Computed values

an isolated Al⁰–Hf⁰ atom pair (lowest potential curve found, separated-atom asymptote set to zero) was studied in scalar-relativistic ωB97M-V (remark: not checked against measurements), where its V(r = 0.6 Å) equals 734.1 eV, its V(r = 0.7 Å) equals 428.1 eV and its V(r = 0.8 Å) equals 267.7 eV. Within scalar-relativistic ωB97M-V, an isolated Ca⁰–Kr⁰ atom pair (lowest potential curve found, separated-atom asymptote set to zero) (remark: not checked against measurements) is found to have a V(r = 1.2 Å) of 69.19 eV, a V(r = 1.3 Å) of 49.28 eV, a V(r = 1.4 Å) of 35.26 eV, a V(r = 1.5 Å) of 25.37 eV, a V(r = 1.6 Å) of 18.27 eV and a V(r = 1.8 Å) of 9.428 eV. an isolated Ne⁰–Pd⁰ atom pair (lowest potential curve found, separated-atom asymptote set to zero) was studied in scalar-relativistic ωB97M-V (remark: not checked against measurements), where its V(r = 1.1 Å) equals 46.33 eV, its V(r = 1.2 Å) equals 29.27 eV, its V(r = 1.3 Å) equals 18.45 eV, its V(r = 1.4 Å) equals 11.63 eV, its V(r = 1.5 Å) equals 7.348 eV and its V(r = 1.6 Å) equals 4.659 eV. Within scalar-relativistic ωB97M-V, an isolated pair of neutral H and Ta atoms (lowest electronic state found, relative to the separate atoms) (remark: not checked against measurements) is found to have a V(r = 0.3 Å) of 492.7 eV, a V(r = 0.35 Å) of 337.5 eV and a V(r = 0.4 Å) of 239.5 eV. an isolated Be⁰–K⁰ atom pair (lowest potential curve found, separated-atom asymptote set to zero) was studied in scalar-relativistic LDA (remark: not checked against measurements), where its V(r = 0.7 Å) equals 100.3 eV, its V(r = 0.8 Å) equals 66.85 eV, its V(r = 0.9 Å) equals 44.07 eV, its V(r = 1 Å) equals 29.09 eV, its V(r = 1.1 Å) equals 19.52 eV and its V(r = 1.2 Å) equals 13.48 eV. Within scalar-relativistic LDA, an isolated Sn⁰–Hf⁰ atom pair (lowest potential curve found, separated-atom asymptote set to zero) (remark: not checked against measurements; lacks spin-orbit coupling, which matters here) is found to have a V(r = 1.8 Å) of 6.697 eV, a V(r = 2 Å) of 0.596 eV, a V(r = 2.2 Å) of -2.140 eV and a V(r = 2.4 Å) of -3.138 eV. an isolated Mg⁰–Ca⁰ atom pair (lowest potential curve found, separated-atom asymptote set to zero) was studied in scalar-relativistic r2SCAN (remark: not checked against measurements), where its V(r = 0.125 Å) equals 11913.5 eV, its V(r = 0.15 Å) equals 8688.2 eV, its V(r = 0.2 Å) equals 5009.6 eV, its V(r = 0.25 Å) equals 3141.7 eV, its V(r = 0.3 Å) equals 2122.0 eV and its V(r = 0.35 Å) equals 1525.0 eV. an isolated Zr⁰–Ag⁰ atom pair (lowest potential curve found, separated-atom asymptote set to zero) was studied in scalar-relativistic MP2 (remark: not checked against measurements), where its V(r = 0.9 Å) equals 329.3 eV, its V(r = 1 Å) equals 201.7 eV, its V(r = 1.1 Å) equals 126.7 eV, its V(r = 1.2 Å) equals 80.91 eV, its V(r = 1.3 Å) equals 51.84 eV and its V(r = 1.4 Å) equals 33.52 eV. Within scalar-relativistic CCSD(T), an isolated K⁰–Ir⁰ atom pair (lowest potential curve found, separated-atom asymptote set to zero) (remark: not checked against measurements; lacks spin-orbit coupling, which matters here) is found to have a V(r = 1.6 Å) of 7.610 eV, a V(r = 1.8 Å) of 2.434 eV, a V(r = 2 Å) of 0.464 eV and a V(r = 2.2 Å) of -0.711 eV. an isolated Fe⁰–Cd⁰ atom pair (lowest potential curve found, separated-atom asymptote set to zero) was studied in scalar-relativistic LDA (remark: not checked against measurements), where its V(r = 2.2 Å) equals -0.262 eV, its V(r = 2.4 Å) equals -0.607 eV and its V(r = 2.6 Å) equals -0.686 eV. an isolated pair of neutral Ca and Pd atoms (lowest electronic state found, relative to the separate atoms) was studied in scalar-relativistic ωB97M-V (remark: not checked against measurements), where its V(r = 0.25 Å) equals 9573.2 eV, its V(r = 0.3 Å) equals 6389.3 eV, its V(r = 0.35 Å) equals 4312.6 eV, its V(r = 0.4 Å) equals 3010.0 eV, its V(r = 0.45 Å) equals 2172.0 eV and its V(r = 0.5 Å) equals 1606.8 eV. an isolated pair of neutral C and Cu atoms (lowest electronic state found, relative to the separate atoms) was studied in scalar-relativistic PBE0 (remark: not checked against measurements), where its V(r = 0.125 Å) equals 8460.9 eV, its V(r = 0.15 Å) equals 6127.3 eV, its V(r = 0.2 Å) equals 3474.6 eV, its V(r = 0.25 Å) equals 2137.6 eV, its V(r = 0.3 Å) equals 1409.3 eV and its V(r = 0.35 Å) equals 980.6 eV.